{"formula": "bare Ru(0001)", "case": "reaction Al(iBu)3 → Al(iBu)2* + iBu* (Al(iBu)3 = triisobutylaluminium) at a full inhibitor layer of aniline (bound by aniline → C6H6N* + ½ H2; 1.9 per nm²), 1.57 nm² cell", "xc": "r2SCAN+rVV10", "remark": "an unconfirmed saddle", "Bader charge of the reacting Al atom at the transition state [e]": 2.15, "Bader charge of the reacting C atom at the transition state [e]": -0.29}
{"formula": "amorphous Al2O3 with 7.2 OH per 100 Å² of surface", "case": "reaction C6H12BO3* + H* → C6H13BO3 at a full inhibitor layer of pinacolborane (bound by HBpin + H* → BC6H12O2* + H2; 2.7 per nm²), surface cell area 1.11 nm²", "xc": "r2SCAN+rVV10", "remark": "one patch of a glass that a learned potential made; the slab has a lower form", "Bader charge of the reacting Al atom at the transition state [e]": 2.59, "Bader charge of the reacting H atom at the transition state [e]": 0.67}
{"formula": "bare Cu(111)", "case": "reaction AlH3(NMe3) → AlH3* + NMe3* (AlH3(NMe3) = trihydrido(trimethylamine)aluminium) at a full inhibitor layer of butanethiol (bound by BuSH → C4H9S* + ½ H2; 6.1 per nm²), less one molecule per cell,, 1.48 nm² cell", "xc": "r2SCAN+rVV10", "Bader charge of the reacting Al atom at the transition state [e]": 2.26, "Bader charge of the reacting N atom at the transition state [e]": -1.07}
{"formula": "clean molybdenum (110) surface", "case": "reaction AlCl3 → AlCl* + Cl* + Cl* at a full inhibitor layer of aniline (bound by aniline → C6H6N* + ½ H2; 2.6 per nm²), less one molecule per cell,, surface cell area 1.54 nm²", "xc": "r2SCAN+rVV10", "Bader charge of the reacting Al atom at the transition state [e]": 1.70, "Bader charge of the reacting Cl atom at the transition state [e]": -0.79}